{"formula": "VW3Se8", "sg": "Pmm2", "case": "-1.5% biaxial strain in the (010) plane, other dimensions held", "xc": "GFN1-xTB (tight binding)", "density of states within about 0.4 eV of the Fermi energy [states/eV per atom]": 0.423, "E(ε) − E(0) [meV atom⁻¹]": 4.255, "half-trace of the in-plane stress tensor (compression negative) [GPa]": -2.611}
{"formula": "Rh-Ru-Al compound Rh₅RuAl₆", "sg": "No. 65", "xc": "WC", "density of states within about 0.4 eV of the Fermi energy [states/eV per atom]": 0.179}
{"formula": "ordered V₃Te₀.₅Se₀.₅", "sg": "No. 143", "xc": "vdW-DF3-opt2", "density of states within about 0.4 eV of the Fermi energy [states/eV per atom]": 0.661}
{"formula": "lutetium copper sulfide (Lu₂Cu₂S₅)", "sg": "No. 84", "case": "fixed La₂Cu₂S₅ cell", "xc": "HSEsol", "density of states within about 0.4 eV of the Fermi energy [states/eV per atom]": 0.256}
{"formula": "Co-Au-Cu-Bi compound CoAuCuBi₃", "sg": "No. 164", "xc": "BLYP", "density of states within about 0.4 eV of the Fermi energy [states/eV per atom]": 0.706}
{"formula": "AuAgSn4", "sg": "Imma", "xc": "LDA", "density of states within about 0.4 eV of the Fermi energy [states/eV per atom]": 0.431}
{"formula": "Ag₅Te₂Se", "sg": "No. 15", "case": "(001)-plane biaxial strain: +2.4%", "xc": "GGA-PBEsol", "remark": "doubtful: the average over energy may be far from the value at the Fermi level itself, and can even change the other way", "density of states within about 0.4 eV of the Fermi energy [states/eV per atom]": 0.366}
{"formula": "ordered PbGe₀.₂₅Si₁.₇₅", "sg": "No. 156", "xc": "GGA-PBEsol", "density of states within about 0.4 eV of the Fermi energy [states/eV per atom]": 0.434}
{"formula": "Sc3PSe2", "sg": "C2/c", "case": "on the lattice of Sc3PS2", "xc": "GGA-PBEsol", "density of states within about 0.4 eV of the Fermi energy [states/eV per atom]": 0.386}
{"formula": "Ga₄B₂P₅Sb", "sg": "No. 156", "xc": "M06-SX", "density of states within about 0.4 eV of the Fermi energy [states/eV per atom]": 0.067}
{"formula": "Cu2CdSnS4", "sg": "Aem2", "xc": "GGA-PBEsol", "density of states within about 0.4 eV of the Fermi energy [states/eV per atom]": 0.274}
{"formula": "ordered TiTaSe₃.₅Te₀.₅", "sg": "No. 6", "case": "(001)-plane biaxial strain: -3%", "xc": "r²SCAN+D3(BJ)", "density of states within about 0.4 eV of the Fermi energy [states/eV per atom]": 0.416, "E(ε) − E(0) [meV atom⁻¹]": 21.14, "half-trace of the in-plane stress tensor (compression negative) [GPa]": -4.977}
{"formula": "Pt-Au compound PtAu₁₅", "sg": "No. 187", "xc": "LAK", "density of states within about 0.4 eV of the Fermi energy [states/eV per atom]": 0.305}
{"formula": "C₄N₅Se₃", "sg": "No. 2", "case": "(001)-plane biaxial strain: +1%", "xc": "r²SCAN+D3(BJ)", "remark": "doubtful: the average over energy may be far from the value at the Fermi level itself, and can even change the other way", "density of states within about 0.4 eV of the Fermi energy [states/eV per atom]": 0.190}
{"formula": "Ti-Nb-Co-Al compound Ti₂NbCo₈Al", "sg": "No. 69", "case": "+2% (001) biaxial strain, out-of-plane dimension fixed", "xc": "HSE06", "density of states within about 0.4 eV of the Fermi energy [states/eV per atom]": 0.423}
{"formula": "yttrium scandium telluride (YScTe₄)", "sg": "No. 12", "xc": "GGA-PBEsol", "density of states within about 0.4 eV of the Fermi energy [states/eV per atom]": 0.371, "total energy with respect to the C2/c-ordered phase [meV atom⁻¹]": -2.336}
{"formula": "C₁₀H₄As₂S₂", "sg": "No. 14", "xc": "SOGGA", "density of states within about 0.4 eV of the Fermi energy [states/eV per atom]": 0.107}
{"formula": "BaSrCaFeO6", "sg": "P42/mmc", "xc": "r²SCAN+rVV10", "density of states within about 0.4 eV of the Fermi energy [states/eV per atom]": 0.360, "spin polarisation in the vicinity of the Fermi level [%]": -87.28, "maximum atom-resolved spin moment [Bohr magnetons]": 2.398}
{"formula": "yttrium manganese iron silicide (YMnFeSi₂)", "sg": "No. 22", "xc": "SOGGA", "density of states within about 0.4 eV of the Fermi energy [states/eV per atom]": 0.744, "spin polarisation in the vicinity of the Fermi level [%]": -36.08, "maximum atom-resolved spin moment [Bohr magnetons]": 1.944}
{"formula": "Ti-Al-Pt compound Ti₂Al₃Pt₃", "sg": "No. 166", "xc": "LDA", "remark": "doubtful: the average over energy may be far from the value at the Fermi level itself, and can even change the other way", "density of states within about 0.4 eV of the Fermi energy [states/eV per atom]": 0.648}
{"formula": "manganese gold copper nitride (Mn₂AuCuN)", "sg": "No. 123", "xc": "GGA-PBEsol", "density of states within about 0.4 eV of the Fermi energy [states/eV per atom]": 0.570, "maximum atom-resolved spin moment [Bohr magnetons]": 3.038, "atomic orbital magnetic moment (most magnetic element) [Bohr magnetons]": -0.004}
{"formula": "Zn-Ni-Cu-Ag compound Zn₂Ni₁₂CuAg", "sg": "No. 65", "xc": "optPBE-vdW", "density of states within about 0.4 eV of the Fermi energy [states/eV per atom]": 1.328, "spin polarisation in the vicinity of the Fermi level [%]": -39.52, "maximum atom-resolved spin moment [Bohr magnetons]": 0.445}
{"formula": "ordered Sc₂Ni₃Si₀.₅Ge₀.₅", "sg": "No. 164", "case": "+1.6% [112̄0] uniaxial strain", "xc": "GGA-PBEsol", "density of states within about 0.4 eV of the Fermi energy [states/eV per atom]": 0.630, "E(ε) − E(0) [meV atom⁻¹]": 2.539, "σ_uniaxial (tensile > 0) [GPa]": 3.600}
{"formula": "Fe-Co-Cu compound FeCo₄Cu₈", "sg": "No. 12", "case": "at 8 GPa", "xc": "HSE06", "density of states within about 0.4 eV of the Fermi energy [states/eV per atom]": 0.276, "spin polarisation in the vicinity of the Fermi level [%]": -25.43, "maximum atom-resolved spin moment [Bohr magnetons]": 3.229}
{"formula": "manganese vanadium boride (MnV₅B₈)", "sg": "No. 5", "case": "(100)-plane biaxial strain: -0.5%", "xc": "r²SCAN", "density of states within about 0.4 eV of the Fermi energy [states/eV per atom]": 0.354, "spin polarisation in the vicinity of the Fermi level [%]": 2.94, "maximum atom-resolved spin moment [Bohr magnetons]": 2.247}
{"formula": "La12Pb3Al", "sg": "P4/mmm", "xc": "r²SCAN", "density of states within about 0.4 eV of the Fermi energy [states/eV per atom]": 1.179}
{"formula": "Hf-Mo-Ga compound Hf₄MoGa", "sg": "No. 124", "xc": "GGA-PBEsol", "density of states within about 0.4 eV of the Fermi energy [states/eV per atom]": 0.932, "G_Hill [GPa]": 45.42, "Young's modulus (Voigt–Reuss–Hill average) [GPa]": 122.2, "C11 [GPa]": 187.2, "C12 [GPa]": 116.3, "C13 [GPa]": 98.24}
{"formula": "Sc₃VC₂P₂", "sg": "No. 164", "xc": "r²SCAN+SOC", "density of states within about 0.4 eV of the Fermi energy [states/eV per atom]": 0.393}
{"formula": "copper gallium manganese selenide (CuGa₄MnSe₈)", "sg": "No. 160", "xc": "r²SCAN", "density of states within about 0.4 eV of the Fermi energy [states/eV per atom]": 0.167, "spin polarisation in the vicinity of the Fermi level [%]": 78.50, "maximum atom-resolved spin moment [Bohr magnetons]": 4.050}
{"formula": "magnesium copper cadmium phosphide (Mg₃Cu₂Cd₂P₄)", "sg": "No. 164", "xc": "GGA-PBEsol", "density of states within about 0.4 eV of the Fermi energy [states/eV per atom]": 0.080}
{"formula": "ordered MoTaS₂.₅Te₁.₅", "sg": "No. 156", "xc": "PBEsol+SOC", "remark": "doubtful", "density of states within about 0.4 eV of the Fermi energy [states/eV per atom]": 0.430}
{"formula": "Sr-Cd-Zn-Ag compound SrCd₆ZnAg₃", "sg": "No. 38", "xc": "r²SCAN", "density of states within about 0.4 eV of the Fermi energy [states/eV per atom]": 0.382}